P-Ti3AlC was studied in r²SCAN, where its average DOS within approximately ±0.2 eV of the Fermi level equals 0.570 states/eV per atom. SbAlN2 [R-3m] was studied in LDA, where its average DOS within approximately ±0.2 eV of the Fermi level equals 0.168 states/eV per atom and its average Fermi velocity equals 5.359 10⁵ m/s. Within PBEsol, Zr2Ni [I4/mcm] is found to have an average DOS within approximately ±0.2 eV of the Fermi level of 1.027 states/eV per atom, an isotropically averaged Drude plasma energy of 3.448 eV, an intraband plasma frequency ωp (E ∥ ab) of 3.569 eV, a ħω_p,c of 3.191 eV, a product of resistivity and electron mean free path, averaged over directions of 11.69 10⁻¹⁶ Ω m² and a bulk resistivity × MFP, basal plane of 11.18 10⁻¹⁶ Ω m². CaNiH3 [Pm-3m] was studied in PBEsol, where its average DOS within approximately ±0.2 eV of the Fermi level equals 0.166 states/eV per atom. Within r²SCAN, ZrMo2 Laves phase (pressurized to 5 GPa) is found to have an average DOS within approximately ±0.2 eV of the Fermi level of 0.503 states/eV per atom, an isotropically averaged Drude plasma energy of 5.226 eV and a product of resistivity and electron mean free path, averaged over directions of 11.64 10⁻¹⁶ Ω m². NbIr [P4/mmm] was studied in PBE, where its average DOS within approximately ±0.2 eV of the Fermi level equals 0.803 states/eV per atom, its average Fermi velocity equals 6.237 10⁵ m/s, its isotropically averaged Drude plasma energy equals 7.939 eV, its intraband plasma frequency ωp (E ∥ ab) equals 7.989 eV, its ħω_p,c equals 7.838 eV and its product of resistivity and electron mean free path, averaged over directions equals 5.708 10⁻¹⁶ Ω m². TiAg2In [Fm-3m] was studied in MS2, where its average DOS within approximately ±0.2 eV of the Fermi level equals 0.542 states/eV per atom and its average Fermi velocity equals 4.033 10⁵ m/s. Within r²SCAN, ruthenium diselenide [P42/mnm] is found to have an average DOS within approximately ±0.2 eV of the Fermi level of 0.450 states/eV per atom. WSiC2 [P-4m2] was studied in PBEsol, where its average DOS within approximately ±0.2 eV of the Fermi level equals 0.474 states/eV per atom. Within r²SCAN, HfIr3 [Pm-3m] is found to have an average DOS within approximately ±0.2 eV of the Fermi level of 0.640 states/eV per atom, an average Fermi velocity of 5.159 10⁵ m/s, an isotropically averaged Drude plasma energy of 6.019 eV and a product of resistivity and electron mean free path, averaged over directions of 8.501 10⁻¹⁶ Ω m². Within PBE, D022 niobium trialuminide is found to have an average DOS within approximately ±0.2 eV of the Fermi level of 0.134 states/eV per atom. L12 scandium trialuminide was studied in PBE+D2, where its average DOS within approximately ±0.2 eV of the Fermi level equals 0.323 states/eV per atom and its average Fermi velocity equals 7.255 10⁵ m/s. Within r²SCAN, AlB2-type hafnium diboride [P6/mmm] is found to have an average DOS within approximately ±0.2 eV of the Fermi level of 0.097 states/eV per atom, an isotropically averaged Drude plasma energy of 4.810 eV, an intraband plasma frequency ωp (E ∥ ab) of 4.891 eV, a ħω_p,c of 4.642 eV, a product of resistivity and electron mean free path, averaged over directions of 22.00 10⁻¹⁶ Ω m² and a bulk resistivity × MFP, basal plane of 21.20 10⁻¹⁶ Ω m². Within PBEsol, rock-salt LuS [Fm-3m] (+0.75% biaxial strain in the (001) plane) is found to have an average DOS within approximately ±0.2 eV of the Fermi level of 0.412 states/eV per atom, an average Fermi velocity of 9.386 10⁵ m/s, an isotropically averaged Drude plasma energy of 7.323 eV, an intraband plasma frequency ωp (E ∥ ab) of 7.295 eV, a ħω_p,c of 7.380 eV and a product of resistivity and electron mean free path, averaged over directions of 9.283 10⁻¹⁶ Ω m². copper was studied in RPBE, where its average DOS within approximately ±0.2 eV of the Fermi level equals 0.299 states/eV per atom, its average Fermi velocity equals 11.19 10⁵ m/s, its isotropically averaged Drude plasma energy equals 8.949 eV and its product of resistivity and electron mean free path, averaged over directions equals 6.928 10⁻¹⁶ Ω m². Measurements on it find a plasma energy of 9.3 eV (bulk). blue gold (AuIn2) (under uniaxial strain of +1% in the [001] direction, other dimensions fixed) was studied in PBE+D3(BJ), where its average DOS within approximately ±0.2 eV of the Fermi level equals 0.349 states/eV per atom, its average Fermi velocity equals 11.45 10⁵ m/s, its energy relative to the unstrained structure equals 0.486 meV atom⁻¹ and its uniaxial stress σ (positive in tension) equals 0.820 GPa.